Calculated properties

Formula; Space group; Theory; Redshift of the HSE06 gap Eg upon FM alignment of the moments [eV]; HSE06 band gap Eg for ferromagnetic ordering [eV]
Y4MnS7; Cm; HSE; 0.09; 1.73
MnNaF3; #63; HSE; 0.69; 4.31